Q: What does DFT-r2SCAN give for an O atom (bonded to 1 In, 1 Ga and 1 Zn; to 1 In, 1 Ga and 2 Zn without the defect; 3.95 Å from the defect) at an O vacancy holding one H (charge -1; as H on metal; the missing O was bonded to 2 Ga and 2 Zn; nearest metals Zn at 1.3 Å, Ga at 1.9 Å, Ga at 2.4 Å, Zn at 2.5 Å and Zn at 2.9 Å) in amorphous InGaZnO_x (In/Ga/Zn molar ratio 1/1/4) (remark: such values missed their lab check; a learned potential made the glass; metals trap two of the electrons, and in HSE06 such forms are almost never as stable as charge +1)?
A: The NQCC C_Q for ¹⁷O is 5.77 MHz and the asymmetry η$_Q$ of the quadrupole coupling tensor is 0.71.

Q: What does PBEsol ΔSCF on r2SCAN+rVV10 geometries give for a C atom (in C2H6N; bonded to 3 H and N; one of 2 alike) of the adsorbed product of the step Hf(NMe2)4 → Hf(NMe2)3* + NMe2* on W(110) with half a monolayer of O adsorbed at three-fold hollows in a (2×1) pattern (0.88 nm⁻² coverage) (remark: not checked against measurements; the product may have lower forms)?
A: The core-level C 1s binding-energy shift (relative to C bonded to 3 H and N in gaseous Hf(NMe2)4, a mean over 8 such atoms, after adding the adsorbate-free surface's work function) is -0.53 eV.

Q: What does PBEsol ΔSCF on r2SCAN+rVV10 geometries give for an N atom (in C3H10AlN2O; bonded to 2 H and N; accepting 2 H bonds from N) of the adsorbed product of the step N-AlMe(OiPr)* + N2H4 → N-Al(OiPr)(NHNH2)* + CH4 (earlier: AlMe2(OiPr) monomer binds at N-H and loses Me as CH4) on (NH$_2$ + H)/AlN(10$\bar{1}$0) (one Al-NH$_2$ bond per top Al, one N-H bond per top N) (1.08 nm⁻² coverage) (remark: not checked against measurements; the product may have lower forms)?
A: The ΔBE(N 1s) vs. N bonded to 2 H and N in N$_2$H$_4$(g) is -1.60 eV.

Task: estimate the DD-PBE0 on HSE06 geometries result for the zirconium-gallium pair (ZrAl–GaAl) in sapphire (alumina) (charge 0, spin 1/2, about C1 symmetry, nucleus: Zr with 6 O at 2.00 to 2.19 Å, part of the defect and with the most spin) (remark: hardly checked against measurements for such a metal; this charge is never the stable one; much of the isotropic part may be the PAW potential's error; the isotropic part is numerically unsure by about 3 MHz; the orbital term is left out, and may be large; the isotropic part lacks core polarization).
Answer: ⁹¹Zr isotropic hyperfine coupling constant 158 MHz

Task: estimate the RPBE result for interstitial C at the Σ5 (310)[001] symmetric tilt grain boundary in bcc Mo (1 C/(0.31 nm² GB), tension ⊥ GB, T = 0 K, fixed lateral cell, 52-site bicrystal, min. width 5.2 Å, GB–GB distance 13 Å, ε vs. clean bicrystal length, tension > 0).
Answer: σ$_n$ at ε = 13.5% 25.7 GPa

Q: What does binary-encounter-Bethe (BEB) theory on G0W0 levels//ωB97X-D3(BJ) give for gaseous SiCl2(NiPr2) (name: dichloro(diisopropylamido)silicon) (remark: not checked against measurements)?
A: The total EI cross section (50 eV) is 28.3 Å², the total EI cross section (70 eV) is 29.7 Å², the total EI cross section (100 eV) is 28.6 Å², the total EI cross section (200 eV) is 22.3 Å², the total EI cross section (500 eV) is 12.8 Å² and the total EI cross section (1000 eV) is 7.72 Å².

Q: What does collision-limit rate theory on PBE0-D3(BJ)//ωB97X-D3(BJ) give for the gas-phase formation of TiH$_3$F and AlH$_2$F from TiH$_2$F$_2$ and AlH$_3$ via ligand exchange (remark: not checked against measurements; no saddle was found, and the real rate may be far lower; the pair may be trapped as a complex)?
A: The log10 k$_∞$ at 100 °C (upper limit, k$_∞$ in cm³ molecule⁻¹ s⁻¹) is -15.9, the log10 k$_∞$ at 200 °C (upper limit, k$_∞$ in cm³ molecule⁻¹ s⁻¹) is -14.4, the log10 k$_∞$ at 300 °C (upper limit, k$_∞$ in cm³ molecule⁻¹ s⁻¹) is -13.4 and the log10 k$_∞$ at 400 °C (upper limit, k$_∞$ in cm³ molecule⁻¹ s⁻¹) is -12.7.

Task: estimate the r2SCAN with a full core hole result for an O atom (neighbours Ga at 1.86 Å (which has 4 O), Zn at 1.99 Å (5 O), Zn at 2.06 Å (5 O), In at 2.34 Å (6 O)) in low-density non-crystalline InGaZnO$_4$ (mass density 5.24 g/cm³) (quenched, defect-free, sample ID 5, 1 eV broadening applied, energy calibrant: measured ZnO peak) (remark: not checked against measurements; a learned potential made the glass).
Answer: O K-edge XAS peak cross-section (1st of 2 peaks) 1.10 Mb and O K-edge absorption cross section at the 2nd of 2 peaks 0.89 Mb

Q: What does r2SCAN+rVV10 give for a surface O atom (bonded to H and Hf, and to Sn of the adsorbate; level with the adsorbate-free surface's top heavy atom; one of 2 alike) beside reacted Sn(NMe2)4 (turned into C8H25N4Sn (with H from the slab, on Hf and O)) on hydroxylated m-HfO$_2$($\bar{1}$11) with 2.3 terminal OH, 2.3 bridging OH and 2.3 H$_2$O per nm² (0.76 nm⁻² coverage) (remark: other products may be lower)?
A: The d_O-H is 0.96 angstrom, the d_O-Hf is 2.19 angstrom and the oxygen–tin bond distance to the adsorbate is 2.11 angstrom.

Task: estimate the r2SCAN with semicore states result for an O atom (bonded to 3 In and 1 Ga at 2.03 to 2.21 Å) in amorphous indium gallium oxide with an atomic In:Ga ratio of 3:1 (defect-free, melt-quenched sample 8) (remark: such values missed their lab check; a learned potential made the glass).
Answer: NQCC C_Q for ¹⁷O 2.29 MHz

Task: estimate the DFT-HSE06 result for interstitial copper (Cu$_\text{i}$) in cubic diamond (carbon) (-2 charge state with 1 unpaired e⁻) (remark: from a small supercell, whose images affect the defect strongly).
Answer: nearest-neighbor Cu–C distance 1.70 angstrom, Cu–C stretching force constant for the nearest C atom 26.7 eV/Å², Cu–C distance (2nd to 3rd nearest C atoms) 1.77 angstrom, radial force constant k$_r$ between Cu and each of the 2nd to 3rd closest neighbouring C atoms 22.6 eV/Å², Cu–C distance (4th nearest C atom) 1.79 angstrom and Cu–C stretching force constant for the 4th nearest C atom 17.9 eV/Å²

Q: What does LAK on r2SCAN geometries give for InN (P63mc) with Sn on 1.39% of the In sites (4.5×10²⁰ cm⁻³) (periodic array of neutral dopants, at the undoped r2SCAN lattice, no spin-orbit coupling) (remark: the same calculation in HSE06 missed its lab check)?
A: The theoretical bandgap shift upon doping, measured between the host-like band edges is -0.018 eV.

Q: What does r2SCAN ΔSCF on r2SCAN+rVV10 geometries give for a C atom (bonded to 2 H and C, and to O of the surface) of intact adsorbed C2H4 on hydroxylated wurtzite ZnO(0001), with 5.6 bridging OH per nm² (coverage 0.92 per nm²) (remark: not checked against measurements; the slab has an unscreened polarization field; a bond of the surface opens)?
A: The ΔBE(C 1s) vs. C bonded to 2 H and C in C$_2$H$_4$(g) is -1.41 eV, the ΔBE_initial-state(C 1s) vs. C bonded to 2 H and C in C$_2$H$_4$(g) is 0.09 eV and the C 1s final-state shift vs. C with 2 H and one C as nearest neighbors in C$_2$H$_4$ vapor is -1.50 eV.

Task: estimate the binary-encounter-Bethe (BEB) theory on G0W0 levels//ωB97X-D3(BJ) result for gaseous Si2Br6 (name: hexabromodisilane) (remark: this method missed its lab check).
Answer: maximum total EI cross section 31.0 Å²

Q: What does DFT-HSE06 give for interstitial N atom in the vicinity of the a-HfO$_2$/a-InGaZn$_4$O$_7$ interface (0.6 Å into the amorphous HfO2 from interface 2, bonded to 3 O at charge +5, bonded to 1 Hf + 1 In + 1 O + 1 Zn at charge -1) (remark: one site in one model; one charge is only metastable; includes a wider rearrangement of the stack; its depth differs with its charge; this method missed its lab check)?
A: The (+2/+1) charge transition level above the a-InGaZn$_4$O$_7$ VBM is 2.53 eV, the E$_C$ − E$_t$ (+2/+1, a-InGaZn$_4$O$_7$) is -0.06 eV, the (+2/+1) charge transition level above the a-HfO$_2$ VBM is 2.53 eV and the E$_C$ − E$_t$ (+2/+1, a-HfO$_2$) is 3.02 eV.

Task: estimate the PBEsol ΔSCF on r2SCAN+rVV10 geometries result for an F atom (bonded to Si, and to Ir of the surface) of intact adsorbed SiMe3F on Ir(111), with a quarter layer of O in fcc hollows (2×2) (coverage 0.98 per nm²) (remark: its lab check passed, but had no case like this).
Answer: BE(F 1s) relative to the Fermi edge with single-line experimental calibration 685.40 eV

Task: estimate the transition-state theory on rev-vdW-DF2 with r2SCAN+rVV10's prefactor result for a single tin adatom supported on monolayer ZrS$_2$ in the 1T phase (remark: the same calculation in r2SCAN+rVV10 missed its lab check on barriers).
Answer: Γ$_{hop}$ per path in the easiest direction at 25 °C 190000 s⁻¹, Γ$_{hop}$ per path in the easiest direction at 100 °C 5.1e+06 s⁻¹, Γ$_{hop}$ per path in the easiest direction at 250 °C 2.2e+08 s⁻¹ and Γ$_{hop}$ per path in the easiest direction at 400 °C 1.7e+09 s⁻¹

Q: What does TASK give for interstitial Ga atom in the vicinity of the a-HfO$_2$/a-In$_3$GaZn$_2$O$_8$ interface (0.0 Å into the amorphous In3GaZn2O8 from interface 2, bonded to 4 O at charge +3, bonded to 1 Ga + 3 O at charge +1) (remark: one site in one model; a metastable level in HSE06; the glass itself may hold the carrier; includes a wider rearrangement of the stack; not converged with the cell's size; the same calculation in HSE06 missed its lab check)?
A: The (+2/+1) charge transition level above the a-In$_3$GaZn$_2$O$_8$ VBM is 1.63 eV.

Q: What does rev-vdW-DF2 give for the reaction Sc(MeCp)3* → Sc(cyclo[C(CH2)CHCHCHCH])(MeCp)2* + H* on Sc/Si-terminated ScSi(010) (axes c < a < b) (remark: this method puts whole depositions too far uphill; an adsorbed state has a lower form, perhaps behind a barrier; an adsorbate's ring lies on the surface, and has nearly left its metal)?
A: The ΔE$_{rxn}$ (species adsorbed separately) is -1.11 eV.

Q: What does optB86b-vdW give for a 5-layer stack of InSe in AbbA BccB CaaC AbbA CaaC stacking (stacking order: bottom → top, anions: uppercase) (remark: not checked against measurements)?
A: The valence band maximum with respect to the top-surface vacuum level is -5.561 eV and the conduction band minimum relative to the top vacuum level is -4.969 eV.

Q: What does ωB97M-V//ωB97X-D3(BJ) give for the gas-phase dissociation IrCp(CO)(thf)⁺ → Ir(CO)(thf)⁺ + Cp (thf: tetrahydrofuran) (remark: not checked against measurements)?
A: The E$_{diss}$ at 0 K is 4.17 eV.

Q: What does LAK on r2SCAN geometries give for an O atom (bonded to 2 In and 1 Zn; 3.58 Å from the defect) at an O vacancy (charge 0; the missing O was bonded to 2 In, 1 Ga and 1 Zn; nearest metals In at 1.7 Å, Zn at 1.9 Å, Ga at 2.1 Å, In at 2.7 Å and Zn at 3.7 Å) in amorphous InGaZnO_x (In/Ga/Zn molar ratio 2/1/3) (remark: such values missed their lab check; a learned potential made the glass)?
A: The NQCC C_Q for ¹⁷O is 4.47 MHz.

Q: What does rev-vdW-DF2 give for the band of the umbrella of CH3 bonded to Si (3 modes per cell) at the reacting site after the step SiMe3(NMe2) → SiMe3* + NMe2* on adsorbate-free Ag(111) (A$_{cell}$ = 1.2 nm²) (remark: not checked against measurements; the product may have lower forms)?
A: The integrated IR absorption intensity per cell, polarised along the surface normal is 0.6 km/mol.

Task: estimate the DFT-r2SCAN result for substitutional Cl on the C site at the Si core of the basal 30° Shockley partial dislocation in silicon carbide (space group P6$_3$mc) (4H polytype, Burgers vector 1/3⟨1-100⟩, line along ⟨11-20⟩, glide plane (0001), core structure: glide set, with its core atoms paired along the line, one defect per 12.3 Å of line) (remark: this method missed its lab check in Si).
Answer: binding energy to the dislocation (positive = attractive) at a Fermi level 0.44 eV above the VBM 1.01 eV and binding energy to the dislocation (positive = attractive) at a Fermi level 2.44 eV above the VBM 1.42 eV

Q: What does RPBE//rev-vdW-DF2 give for the surface reaction Hf(N(CH$_3$)$_2$)(C5H5)* → Hf(N(CH$_3$)$_2$)* + C5H5* on HfN(100) (Hf/N termination) (remark: this method puts whole depositions too far uphill)?
A: The ΔE$_{rxn}$ (species adsorbed separately) is 1.52 eV.

Task: estimate the PBE0-D3(BJ)//ωB97X-D3(BJ) result for the gas-phase dissociative ionization e⁻ + ScEt2(OH) → ScEt2 + OH⁺ + 2 e⁻ (remark: not checked against measurements).
Answer: thermodynamic threshold (T = 0 K) 18.45 eV

Q: What does DFT-r2SCAN give for a Zn atom (bonded to 4 O; 3.39 Å from the defect) at an O vacancy holding one H (charge +1; as H on metal; the missing O was bonded to 2 In and 2 Zn; nearest metals Zn at 2.0 Å, In at 2.2 Å, Zn at 2.3 Å, In at 2.4 Å and In at 2.8 Å) in amorphous indium zinc oxide with an atomic In:Zn ratio of 1:5 (remark: such values missed their lab check; a learned potential made the glass)?
A: The ⁶⁷Zn quadrupolar coupling constant C_Q is 19.8 MHz and the asymmetry η$_Q$ of the quadrupole coupling tensor is 0.45.

Q: What does DFT-r2SCAN give for vacancy-mediated migration of tin in molybdenum phosphide (space group P$\bar{6}$m2) (substitutional on the P site, paired with V_P) (remark: this method missed its lab check)?
A: The activation energy for diffusion with a frozen-in vacancy concentration is 2.08 eV.

Task: estimate the optB86b-vdW on r2SCAN geometries result for a rhenium substitutional on silicon (ReSi) in iridium monosilicide (space group Pnma) (element-rich limits at μ$_i$ = μ$_i$(pure element) or where a vacancy formation energy reaches zero, other compounds neglected) (remark: not checked against measurements).
Answer: solution energy of Re under Ir-rich conditions, relative to bulk Re 1.67 eV and solution energy of Re under Si-rich conditions, relative to bulk Re 2.96 eV

Task: estimate the r2SCAN-D4//ωB97X-D3(BJ) result for the product complex for the gas-phase ligand-exchange reaction W(CH$_3$)Cl$_4$ + Al(CH$_3$)$_3$ → W(CH$_3$)$_2$Cl$_3$ + Al(CH$_3$)$_2$Cl (doublet state) (remark: not checked against measurements; strong spin-orbit coupling is left out).
Answer: 298 K enthalpy referenced to the isolated reactants -119.9 kJ/mol

Q: What does B3LYP-D4/C-PCM give for the second transition state in the aqueous cleavage of the Ge-O bond of GeH2(GeH3)-OH (a cluster model of germanium) by OH⁻ (3 further explicit waters, etchant at 1 mol/L, associative path; at this point: Ge-O breaks and H transfer)?
A: The internuclear distance of the scissile Ge–O bond to the leaving group is 2.402 angstrom and the magnitude of the imaginary vibrational frequency is 770 cm⁻¹.

Q: What does LAK ΔSCF on r2SCAN geometries give for an O atom (bonded to 1 Si at 1.62 Å and 1 Ti at 1.88 Å with an angle of 95°; bonded to the added Ti; 4.0 Å into the amorphous SiO2 from the electrode's outer plane) at Ti on Si's site (2.1 Å into the amorphous SiO2 from the electrode's outer plane) in a stack of sandwich of non-crystalline SiO$_2$ between TiN(001) slabs (oxygen content raised by 1.7 atoms per nm²) (remark: atoms' shifts narrowly missed their lab check; one small model of the interface)?
A: The change in the same atom's O 1s binding energy on introducing the defect is -2.20 eV.